We ran r2SCAN meta-GGA on the (11-20) surface of NaNiO6I in P312 (9.9 Å film) and found that its E_vac − E_VBM is 7.1 eV.